Relaxed structures from a DFT study of these cases:
- the reaction Zn(N2H4)* + N2H4(g) → Zn(N2H4)2* at a top Zn atom (originally bonded to 5 F) on ZnF2(110)
- the reaction Zn(N2H4)2* + 2 F* → Zn vacancy + ZnF2(N2H4)2(g) at a top Zn atom (originally bonded to 5 F) on ZnF2(110)
- the reaction Zn* + 2 F* → Zn vacancy + ZnF2(g) at a top Zn atom (originally bonded to 5 F) on ZnF2(110)
- the reaction Zn* + 2 F* + 2 N2H4(g) → Zn vacancy + ZnF2(N2H4)2(g) at a top Zn atom (originally bonded to 5 F) on ZnF2(110)
- the vacancy left by removing a top Zn atom (originally bonded to 5 F) and 2 F on ZnF2(110)
- the etch reaction ZnF2(s) + 2 N2H4(g) → ZnF2(N2H4)2(g) of bulk ZnF2 (P42/mnm)
- a top Zn atom (originally bonded to 5 F) carrying 1 N2H4 on ZnF2(110)
- a top Zn atom (originally bonded to 5 F) carrying 2 N2H4 on ZnF2(110)

They can include metastable forms and reference structures, such as a clean host or a free molecule. Learned potentials proposed many of the starting structures, and made any amorphous part.

A slab (F96H8N4Zn48), relaxed in r2SCAN+rVV10 with the first 40 atoms held:
156
Lattice="13.2354 0 0 6.6177 12.4841 0 0 0 30" pbc="T T F"
F 0.038 0 6
F 6.654 0 6
F 6.655 3.121 6
F 13.273 3.121 6
F 6.655 6.242 6
F 13.272 6.242 6
F 6.656 9.364 6
F 13.272 9.363 6
F 4.474 1.561 6.997
F 11.092 1.561 6.997
F 4.474 4.682 6.997
F 11.091 4.682 6.997
F 4.474 7.803 6.997
F 11.091 7.803 6.997
F 11.091 10.924 6.997
F 17.709 10.924 6.997
Zn 6.56 1.561 7.133
Zn 13.178 1.561 7.133
Zn 6.56 4.682 7.133
Zn 13.178 4.682 7.133
Zn 6.56 7.803 7.133
Zn 13.178 7.803 7.133
Zn 6.56 10.924 7.133
Zn 13.178 10.924 7.133
F 2.024 1.561 7.246
F 8.642 1.561 7.245
F 8.642 4.682 7.246
F 15.259 4.682 7.246
F 8.642 7.803 7.246
F 15.259 7.803 7.245
F 8.642 10.924 7.246
F 15.259 10.924 7.246
Zn 3.267 0 7.312
Zn 9.885 0 7.311
Zn 3.267 3.121 7.311
Zn 9.884 3.121 7.311
Zn 9.884 6.242 7.312
Zn 16.502 6.242 7.311
Zn 9.884 9.363 7.312
Zn 16.502 9.363 7.311
F 6.468 0.001 8.566
F 13.083 0 8.564
F 6.453 3.119 8.557
F 13.093 3.118 8.554
F 6.45 6.243 8.554
F 13.093 6.242 8.555
F 6.452 9.365 8.554
F 13.093 9.368 8.557
F 10.013 0.014 9.263
F 3.4 3.111 9.263
F 10.011 3.169 9.278
F 3.401 6.243 9.263
F 10.019 6.242 9.265
F 10.006 9.315 9.279
F 16.634 9.373 9.263
F 10.025 12.471 9.263
F 7.939 10.926 10.45
F 1.324 1.552 10.451
F 7.934 1.559 10.454
Zn 9.927 1.595 10.533
Zn 13.236 3.116 10.545
Zn 3.308 4.675 10.549
F 7.923 4.675 10.457
F 14.558 4.683 10.461
Zn 6.623 6.241 10.539
Zn 13.216 6.244 10.545
F 7.92 7.811 10.465
F 14.556 7.807 10.463
Zn 6.613 9.369 10.542
Zn 9.929 10.891 10.534
F 14.553 10.925 10.468
Zn -0.001 0 10.572
Zn 6.616 0.001 10.574
Zn 3.312 1.542 10.55
Zn 6.619 3.12 10.553
Zn 16.543 7.809 10.551
Zn 13.229 9.365 10.557
Zn 16.542 10.942 10.551
F 5.298 1.56 10.685
F 11.915 1.56 10.671
F 5.292 4.675 10.679
Zn 9.926 4.746 10.657
F 11.934 4.668 10.682
Zn 9.919 7.739 10.657
F 5.291 7.805 10.679
F 11.93 7.814 10.676
F 11.919 10.926 10.674
F 18.528 10.931 10.67
F 9.843 0.023 11.846
F 3.223 3.102 11.839
F 16.453 6.241 11.838
F 16.452 9.383 11.84
F 9.853 12.462 11.848
F 9.828 3.113 11.863
F 9.863 6.242 11.916
F 9.875 9.373 11.866
F 6.734 6.226 12.546
F 0.137 0.002 12.585
F 6.753 -0.001 12.591
F 6.762 3.105 12.576
F 13.383 3.095 12.558
F 13.362 6.259 12.556
F 6.74 9.403 12.55
F 13.345 9.37 12.587
Zn 9.97 0.031 13.79
Zn 3.355 3.099 13.782
Zn 9.991 3.179 13.795
Zn 3.357 6.241 13.78
F 4.593 7.817 13.829
Zn 9.973 9.307 13.802
Zn 16.596 9.385 13.783
Zn 9.981 12.456 13.792
F 4.607 1.546 13.919
F 11.222 1.579 13.921
F 4.595 4.661 13.866
Zn 6.681 4.68 13.918
Zn 13.288 4.67 13.894
Zn 6.676 7.815 13.876
Zn 13.291 7.806 13.939
F 11.219 10.896 13.942
F 17.831 10.947 13.918
Zn 6.69 1.568 14.017
Zn 13.296 1.561 14.013
F 11.235 4.675 13.988
F 15.389 4.663 14.049
Zn 6.685 10.922 14.015
Zn 13.291 10.921 14.022
F 2.151 1.538 14.111
F 8.768 1.59 14.126
F 8.716 7.83 14.09
F 15.393 7.826 14.079
F 8.763 10.906 14.116
F 15.375 10.942 14.106
F 11.21 7.806 14.181
F 8.743 4.654 14.255
Zn 9.957 6.243 14.872
F 13.255 3.155 15.135
F 13.477 6.231 15.1
F 6.406 6.254 15.077
F 6.584 9.323 15.125
F 6.613 0.005 15.163
F 6.613 3.161 15.157
F 13.249 9.332 15.17
F 19.846 12.483 15.16
H 12.174 5.571 16.256
H 7.706 6.857 16.26
H 8.086 4.574 16.522
N 11.267 5.966 16.494
N 8.621 6.488 16.512
H 11.856 7.865 16.493
H 10.749 5.35 17.12
H 9.115 7.123 17.134
N 8.495 5.22 17.194
N 11.418 7.239 17.165
H 7.809 5.313 17.938
H 12.091 7.133 17.919

A slab (F96H8N4Zn48), relaxed in r2SCAN+rVV10 with the first 40 atoms held:
156
Lattice="13.2354 0 0 6.6177 12.4841 0 0 0 30" pbc="T T F"
F 0.038 0 6
F 6.654 0 6
F 6.655 3.121 6
F 13.273 3.121 6
F 6.655 6.242 6
F 13.272 6.242 6
F 6.656 9.364 6
F 13.272 9.363 6
F 4.474 1.561 6.997
F 11.092 1.561 6.997
F 4.474 4.682 6.997
F 11.091 4.682 6.997
F 4.474 7.803 6.997
F 11.091 7.803 6.997
F 11.091 10.924 6.997
F 17.709 10.924 6.997
Zn 6.56 1.561 7.133
Zn 13.178 1.561 7.133
Zn 6.56 4.682 7.133
Zn 13.178 4.682 7.133
Zn 6.56 7.803 7.133
Zn 13.178 7.803 7.133
Zn 6.56 10.924 7.133
Zn 13.178 10.924 7.133
F 2.024 1.561 7.246
F 8.642 1.561 7.245
F 8.642 4.682 7.246
F 15.259 4.682 7.246
F 8.642 7.803 7.246
F 15.259 7.803 7.245
F 8.642 10.924 7.246
F 15.259 10.924 7.246
Zn 3.267 0 7.312
Zn 9.885 0 7.311
Zn 3.267 3.121 7.311
Zn 9.884 3.121 7.311
Zn 9.884 6.242 7.312
Zn 16.502 6.242 7.311
Zn 9.884 9.363 7.312
Zn 16.502 9.363 7.311
F 13.084 0.001 8.561
F 6.453 3.117 8.555
F 13.092 3.119 8.559
F 6.454 6.236 8.559
F 13.099 6.247 8.556
F 6.459 9.369 8.558
F 13.098 9.369 8.553
F 13.086 12.481 8.563
F 3.388 0.001 9.262
F 3.392 3.119 9.269
F 9.989 3.172 9.274
F 3.39 6.244 9.267
F 10.015 6.229 9.262
F 10.024 9.32 9.27
F 16.621 9.374 9.269
F 16.637 12.482 9.264
F 7.922 7.802 10.446
F 7.93 10.937 10.445
F 1.314 1.568 10.482
F 7.928 1.559 10.468
Zn 9.924 1.58 10.515
Zn 6.59 3.111 10.544
F 7.9 4.666 10.514
F 14.559 4.674 10.461
Zn 13.22 6.238 10.547
F 14.564 7.8 10.472
Zn 13.245 9.37 10.54
Zn 9.925 10.91 10.514
F 14.562 10.933 10.459
Zn 13.228 0 10.565
F 5.277 1.54 10.644
F 11.918 1.549 10.65
Zn 3.295 1.56 10.562
Zn 13.213 3.124 10.56
Zn 3.302 4.683 10.558
Zn 6.616 6.25 10.554
Zn 9.935 7.744 10.631
Zn 16.547 7.807 10.555
Zn 6.631 9.36 10.564
Zn 16.551 10.928 10.568
Zn 13.229 12.483 10.568
F 5.281 4.689 10.673
Zn 9.905 4.739 10.679
F 11.926 4.684 10.674
F 5.288 7.822 10.658
F 11.948 7.822 10.684
F 11.914 10.917 10.676
F 18.535 10.912 10.694
F 9.849 0.01 11.849
F 9.928 3.077 11.836
F 9.77 9.393 11.818
F 9.851 12.474 11.848
F 3.234 3.123 11.87
F 16.477 6.247 11.867
F 9.855 6.265 11.889
F 16.469 9.362 11.87
F 0.111 0.004 12.581
F 6.589 3.04 12.553
F 13.331 3.127 12.584
F 13.441 6.204 12.558
F 6.625 6.312 12.571
F 6.789 9.352 12.591
F 13.439 9.406 12.56
F 13.344 12.476 12.583
F 8.632 4.611 13.738
F 11.254 7.829 13.657
Zn 9.965 9.344 13.732
Zn 3.337 0 13.793
Zn 9.963 0.02 13.794
Zn 3.317 3.128 13.818
Zn 9.908 3.185 13.781
Zn 6.666 4.664 13.85
Zn 3.363 6.25 13.809
Zn 13.293 7.805 13.844
Zn 16.603 9.365 13.815
F 11.204 10.914 13.898
F 17.825 10.939 13.911
F 4.565 1.565 14.002
Zn 6.653 1.555 14.017
F 11.176 1.607 13.959
Zn 13.253 1.57 14.005
F 4.59 4.672 13.952
Zn 13.256 4.682 13.98
F 4.598 7.802 13.995
Zn 6.739 7.797 14.006
Zn 6.676 10.925 14
Zn 13.285 10.922 13.993
F 8.725 1.54 14.099
F 2.109 1.563 14.08
F 11.183 4.71 14.102
F 15.362 4.708 14.138
F 15.36 7.811 14.108
F 8.754 10.932 14.122
F 15.37 10.915 14.142
F 8.829 7.889 14.392
Zn 10.287 6.385 14.818
F 13.203 0.004 15.146
F 6.709 3.154 15.146
F 6.683 6.192 15.136
F 13.116 6.294 15.11
F 13.114 9.314 15.127
F 13.238 3.14 15.159
F 6.594 9.357 15.154
F 13.194 12.467 15.158
H 8.191 5.537 15.951
H 8.586 3.46 16.139
H 11.725 8.321 16.072
H 10.25 3.688 16.215
N 9.16 5.394 16.255
N 11.088 7.587 16.399
N 9.344 3.989 16.565
H 9.305 8.465 16.636
H 11.658 6.954 16.951
H 9.241 5.901 17.136
N 10.028 8.084 17.241
H 10.372 8.837 17.828

A slab (F96H8N4Zn48), relaxed in r2SCAN+rVV10 with the first 40 atoms held:
156
Lattice="13.2354 0 0 6.6177 12.4841 0 0 0 30" pbc="T T F"
F 0.038 0 6
F 6.654 0 6
F 6.655 3.121 6
F 13.273 3.121 6
F 6.655 6.242 6
F 13.272 6.242 6
F 6.656 9.364 6
F 13.272 9.363 6
F 4.474 1.561 6.997
F 11.092 1.561 6.997
F 4.474 4.682 6.997
F 11.091 4.682 6.997
F 4.474 7.803 6.997
F 11.091 7.803 6.997
F 11.091 10.924 6.997
F 17.709 10.924 6.997
Zn 6.56 1.561 7.133
Zn 13.178 1.561 7.133
Zn 6.56 4.682 7.133
Zn 13.178 4.682 7.133
Zn 6.56 7.803 7.133
Zn 13.178 7.803 7.133
Zn 6.56 10.924 7.133
Zn 13.178 10.924 7.133
F 2.024 1.561 7.246
F 8.642 1.561 7.245
F 8.642 4.682 7.246
F 15.259 4.682 7.246
F 8.642 7.803 7.246
F 15.259 7.803 7.245
F 8.642 10.924 7.246
F 15.259 10.924 7.246
Zn 3.267 0 7.312
Zn 9.885 0 7.311
Zn 3.267 3.121 7.311
Zn 9.884 3.121 7.311
Zn 9.884 6.242 7.312
Zn 16.502 6.242 7.311
Zn 9.884 9.363 7.312
Zn 16.502 9.363 7.311
F 6.469 0 8.562
F 13.085 0.001 8.561
F 6.459 3.117 8.558
F 13.098 3.117 8.552
F 6.453 6.248 8.555
F 13.1 6.238 8.557
F 6.452 9.367 8.551
F 13.093 9.368 8.56
F 10.004 0.007 9.264
F 3.381 3.113 9.268
F 10.018 3.166 9.277
F 3.388 6.244 9.266
F 10.013 6.241 9.26
F 9.987 9.316 9.276
F 16.628 9.371 9.268
F 10.018 12.48 9.264
F 1.327 1.549 10.453
F 7.93 1.554 10.451
Zn 9.924 1.585 10.53
Zn 13.243 3.113 10.537
F 7.921 4.682 10.458
F 14.56 4.689 10.481
Zn 6.612 6.233 10.544
Zn 13.215 6.251 10.55
F 7.9 7.815 10.504
F 14.557 7.812 10.463
Zn 6.594 9.371 10.537
F 7.93 10.922 10.465
Zn 9.925 10.902 10.525
F 14.549 10.916 10.486
Zn 6.612 0.001 10.565
Zn 13.23 0.001 10.564
Zn 3.314 1.553 10.563
Zn 6.625 3.123 10.561
Zn 3.306 4.68 10.555
F 5.284 4.667 10.649
Zn 16.536 7.806 10.557
Zn 13.216 9.362 10.566
Zn 16.533 10.933 10.56
F 5.297 1.566 10.682
F 11.915 1.563 10.67
Zn 9.933 4.736 10.654
F 11.947 4.664 10.686
Zn 9.907 7.744 10.655
F 5.282 7.802 10.669
F 11.923 7.807 10.661
F 11.916 10.933 10.658
F 18.518 10.939 10.652
F 9.792 3.095 11.85
F 9.911 9.393 11.848
F 9.851 0.013 11.851
F 3.241 3.118 11.863
F 9.863 6.237 11.884
F 16.479 6.243 11.863
F 16.468 9.368 11.865
F 9.848 12.471 11.851
F 13.435 3.067 12.548
F 0.121 -0.001 12.578
F 6.739 0.002 12.578
F 6.749 3.13 12.583
F 6.611 6.186 12.559
F 13.413 6.301 12.563
F 6.636 9.425 12.551
F 13.308 9.35 12.593
F 11.261 4.692 13.703
Zn 9.956 0.025 13.797
Zn 3.368 3.117 13.809
Zn 10.018 3.193 13.778
Zn 13.277 4.674 13.822
Zn 3.336 6.243 13.807
Zn 6.659 7.809 13.829
F 8.675 7.788 13.781
Zn 9.917 9.296 13.787
Zn 16.552 9.37 13.813
Zn 9.975 12.463 13.796
F 4.596 1.549 13.911
F 11.226 1.56 13.911
F 4.584 7.82 13.942
Zn 6.691 1.571 13.996
Zn 13.301 1.555 13.992
F 4.584 4.696 13.998
Zn 6.7 4.693 13.994
Zn 13.241 7.795 14.01
Zn 6.655 10.929 14.002
F 11.185 10.883 13.962
Zn 13.263 10.92 14.002
F 17.811 10.925 13.986
F 2.144 1.557 14.136
F 8.777 1.604 14.126
F 15.353 4.663 14.063
F 15.358 7.795 14.126
F 8.735 10.925 14.094
F 15.355 10.942 14.078
F 11.16 7.79 14.231
F 8.768 4.69 14.265
Zn 9.956 6.248 14.837
F 6.602 0.006 15.137
F 6.599 3.137 15.149
F 13.133 3.164 15.115
F 13.236 6.173 15.129
F 6.656 6.307 15.133
F 6.731 9.317 15.128
F 13.223 0.004 15.156
F 13.256 9.354 15.163
H 11.922 5.154 16.027
H 11.32 3.129 16.107
H 7.992 7.26 16.087
H 8.553 9.3 16.127
H 9.673 3.527 16.183
H 10.199 8.946 16.238
N 10.946 5.099 16.327
N 8.971 7.343 16.374
N 10.605 3.708 16.542
N 9.268 8.746 16.592
H 10.939 5.529 17.248
H 9.006 6.91 17.293

A slab (F96H8N4Zn48), relaxed in r2SCAN+rVV10 with the first 40 atoms held:
156
Lattice="13.2354 0 0 6.6177 12.4841 0 0 0 30" pbc="T T F"
F 0.038 0 6
F 6.654 0 6
F 6.655 3.121 6
F 13.273 3.121 6
F 6.655 6.242 6
F 13.272 6.242 6
F 6.656 9.364 6
F 13.272 9.363 6
F 4.474 1.561 6.997
F 11.092 1.561 6.997
F 4.474 4.682 6.997
F 11.091 4.682 6.997
F 4.474 7.803 6.997
F 11.091 7.803 6.997
F 11.091 10.924 6.997
F 17.709 10.924 6.997
Zn 6.56 1.561 7.133
Zn 13.178 1.561 7.133
Zn 6.56 4.682 7.133
Zn 13.178 4.682 7.133
Zn 6.56 7.803 7.133
Zn 13.178 7.803 7.133
Zn 6.56 10.924 7.133
Zn 13.178 10.924 7.133
F 2.024 1.561 7.246
F 8.642 1.561 7.245
F 8.642 4.682 7.246
F 15.259 4.682 7.246
F 8.642 7.803 7.246
F 15.259 7.803 7.245
F 8.642 10.924 7.246
F 15.259 10.924 7.246
Zn 3.267 0 7.312
Zn 9.885 0 7.311
Zn 3.267 3.121 7.311
Zn 9.884 3.121 7.311
Zn 9.884 6.242 7.312
Zn 16.502 6.242 7.311
Zn 9.884 9.363 7.312
Zn 16.502 9.363 7.311
F 13.087 0 8.563
F 6.453 3.118 8.554
F 13.094 3.118 8.557
F 6.454 6.236 8.558
F 13.1 6.247 8.554
F 6.459 9.369 8.559
F 13.099 9.367 8.553
F 13.089 12.482 8.565
F 10.017 0.002 9.264
F 3.39 3.116 9.268
F 9.984 3.171 9.276
F 3.386 6.243 9.266
F 10.014 6.234 9.259
F 10.018 9.32 9.274
F 16.617 9.374 9.268
F 10 12.48 9.263
F 7.922 7.802 10.447
F 1.312 1.57 10.489
F 7.928 1.561 10.473
Zn 9.923 1.585 10.522
Zn 6.59 3.111 10.541
F 7.899 4.665 10.514
F 14.555 4.673 10.469
Zn 13.214 6.237 10.543
F 14.559 7.799 10.482
Zn 13.242 9.372 10.541
F 7.93 10.934 10.454
Zn 9.924 10.904 10.524
F 14.561 10.933 10.463
Zn 13.228 -0.001 10.567
F 5.278 1.54 10.644
Zn 3.295 1.554 10.56
F 11.916 1.551 10.647
Zn 13.211 3.123 10.559
Zn 3.3 4.68 10.556
Zn 6.615 6.25 10.552
Zn 9.932 7.744 10.637
Zn 16.543 7.808 10.555
Zn 6.629 9.36 10.563
Zn 16.55 10.933 10.566
Zn 13.229 12.483 10.574
F 5.281 4.686 10.673
Zn 9.904 4.742 10.668
F 11.923 4.68 10.659
F 5.285 7.819 10.655
F 11.945 7.824 10.683
F 11.913 10.919 10.669
F 18.534 10.915 10.689
F 9.933 3.09 11.845
F 9.791 9.385 11.837
F 9.847 0.017 11.85
F 3.235 3.117 11.864
F 16.473 6.244 11.859
F 9.867 6.26 11.887
F 16.471 9.367 11.864
F 9.855 12.471 11.851
F 0.105 0.008 12.581
F 6.603 3.039 12.553
F 13.3 3.135 12.59
F 13.394 6.197 12.556
F 6.634 6.306 12.566
F 6.787 9.35 12.584
F 13.415 9.409 12.56
F 13.339 12.473 12.591
Zn 9.954 0.03 13.796
Zn 3.322 3.118 13.811
Zn 9.919 3.203 13.786
F 8.639 4.624 13.785
Zn 6.66 4.658 13.834
Zn 3.356 6.246 13.803
F 11.248 7.824 13.764
Zn 13.295 7.805 13.833
Zn 9.954 9.33 13.759
Zn 16.608 9.371 13.81
Zn 9.955 12.473 13.797
F 4.588 4.667 13.936
F 11.2 10.906 13.922
F 17.819 10.953 13.899
Zn 6.655 1.549 14.021
F 4.567 1.557 14
F 11.174 1.621 13.966
Zn 13.253 1.569 14.01
Zn 13.252 4.679 13.981
F 4.594 7.796 13.978
Zn 6.728 7.797 14.003
Zn 6.668 10.927 14
Zn 13.28 10.91 14.018
F 2.108 1.555 14.072
F 8.727 1.556 14.103
F 15.364 4.694 14.113
F 15.364 7.818 14.07
F 8.744 10.923 14.11
F 15.367 10.918 14.137
F 11.165 4.731 14.248
F 8.806 7.868 14.399
Zn 10.221 6.4 14.938
F 13.198 0.005 15.148
F 6.698 3.156 15.146
F 6.643 6.184 15.128
F 13.257 6.288 15.11
F 13.141 9.291 15.136
F 6.551 9.359 15.14
F 13.252 3.14 15.166
F 13.204 12.465 15.167
H 8.085 5.483 15.918
H 10.162 3.724 16.233
H 11.913 8.034 16.165
H 8.517 3.436 16.274
N 9.021 5.387 16.326
N 11.169 7.425 16.516
N 9.278 3.998 16.652
H 10.553 8.051 17.032
H 12.632 6.23 17.066
H 8.962 5.874 17.216
N 11.801 6.582 17.537
H 11.202 5.766 17.64

A slab (F96H8N4Zn48), relaxed in r2SCAN+rVV10 with the first 40 atoms held:
156
Lattice="13.2354 0 0 6.6177 12.4841 0 0 0 30" pbc="T T F"
F 0.038 0 6
F 6.654 0 6
F 6.655 3.121 6
F 13.273 3.121 6
F 6.655 6.242 6
F 13.272 6.242 6
F 6.656 9.364 6
F 13.272 9.363 6
F 4.474 1.561 6.997
F 11.092 1.561 6.997
F 4.474 4.682 6.997
F 11.091 4.682 6.997
F 4.474 7.803 6.997
F 11.091 7.803 6.997
F 11.091 10.924 6.997
F 17.709 10.924 6.997
Zn 6.56 1.561 7.133
Zn 13.178 1.561 7.133
Zn 6.56 4.682 7.133
Zn 13.178 4.682 7.133
Zn 6.56 7.803 7.133
Zn 13.178 7.803 7.133
Zn 6.56 10.924 7.133
Zn 13.178 10.924 7.133
F 2.024 1.561 7.246
F 8.642 1.561 7.245
F 8.642 4.682 7.246
F 15.259 4.682 7.246
F 8.642 7.803 7.246
F 15.259 7.803 7.245
F 8.642 10.924 7.246
F 15.259 10.924 7.246
Zn 3.267 0 7.312
Zn 9.885 0 7.311
Zn 3.267 3.121 7.311
Zn 9.884 3.121 7.311
Zn 9.884 6.242 7.312
Zn 16.502 6.242 7.311
Zn 9.884 9.363 7.312
Zn 16.502 9.363 7.311
F 6.473 0.001 8.561
F 13.088 0.001 8.564
F 6.467 3.121 8.559
F 13.098 3.117 8.554
F 6.462 6.242 8.555
F 13.1 6.238 8.556
F 6.457 9.366 8.553
F 13.089 9.366 8.558
F 3.392 0.008 9.26
F 10.001 0.015 9.259
F 3.376 3.116 9.268
F 9.998 3.173 9.292
F 3.382 6.241 9.267
F 9.989 6.216 9.274
F 9.99 9.323 9.263
F 16.623 9.363 9.264
F 1.324 1.551 10.458
F 7.923 1.556 10.469
Zn 9.922 1.589 10.543
Zn 13.234 3.114 10.541
F 7.916 4.681 10.528
F 14.557 4.687 10.482
Zn 6.604 6.239 10.54
F 7.895 7.817 10.503
F 14.556 7.812 10.461
Zn 6.589 9.373 10.545
F 7.929 10.921 10.466
Zn 9.923 10.922 10.506
F 14.542 10.907 10.479
Zn 16.529 10.921 10.537
Zn 6.613 -0.001 10.565
Zn 13.228 -0.001 10.57
Zn 3.308 1.562 10.563
Zn 6.615 3.118 10.556
Zn 3.302 4.68 10.554
F 5.279 4.667 10.636
Zn 13.215 6.249 10.551
F 5.273 7.808 10.644
Zn 9.903 7.751 10.612
F 11.92 7.802 10.649
Zn 16.531 7.8 10.558
Zn 13.208 9.36 10.564
F 11.912 10.936 10.643
F 18.515 10.937 10.644
F 5.287 1.557 10.659
F 11.916 1.56 10.674
Zn 9.928 4.728 10.728
F 11.94 4.668 10.682
F 9.913 9.408 11.798
F 16.452 12.465 11.817
F 3.234 0 11.857
F 3.245 3.123 11.872
F 9.806 3.067 11.894
F 16.488 6.235 11.873
F 9.869 6.292 11.908
F 16.472 9.357 11.867
F 6.531 6.227 12.55
F 6.638 3.088 12.582
F 13.458 3.067 12.552
F 13.445 6.309 12.561
F 13.297 9.346 12.59
F 6.603 9.421 12.566
F 6.763 12.456 12.584
F 13.329 12.472 12.581
F 11.256 4.747 13.527
F 8.66 7.866 13.721
Zn 9.94 9.353 13.72
Zn 3.353 0.004 13.8
F 11.243 1.461 13.804
Zn 3.33 3.116 13.815
Zn 10.054 3.15 13.843
Zn 13.238 4.682 13.821
Zn 3.324 6.224 13.816
Zn 16.544 9.335 13.812
Zn 16.574 12.448 13.755
Zn 6.673 4.674 13.921
F 8.687 4.766 13.905
Zn 6.647 7.799 13.865
F 11.194 10.915 13.938
Zn 13.271 1.547 13.984
F 4.586 1.572 13.984
Zn 6.7 1.557 14.007
F 4.569 4.67 14.04
F 4.569 7.794 13.998
Zn 13.227 7.787 14.013
Zn 6.664 10.908 14.025
Zn 13.264 10.915 14.001
F 17.811 10.878 14.015
F 8.754 1.49 14.08
F 15.325 4.665 14.103
F 11.144 7.843 14.148
F 15.34 7.768 14.145
F 8.747 10.933 14.1
F 15.343 10.899 14.072
F 2.119 1.562 14.154
Zn 9.922 6.226 14.474
F 13.012 3.165 15.096
F 13.099 6.168 15.128
F 6.664 6.255 15.125
F 6.772 3.152 15.164
F 6.758 9.293 15.156
F 13.255 9.35 15.165
F 13.196 12.48 15.156
F 19.839 12.48 15.167
N 10.087 3.511 15.865
H 11.635 4.78 15.975
H 8.502 8.018 16.001
H 9.102 3.525 16.13
N 10.622 4.84 16.065
N 9.152 7.274 16.268
H 10.578 2.835 16.446
H 7.724 6.017 16.728
H 9.952 7.706 16.722
H 10.358 5.167 16.993
N 8.534 6.383 17.23
H 8.156 6.94 17.993
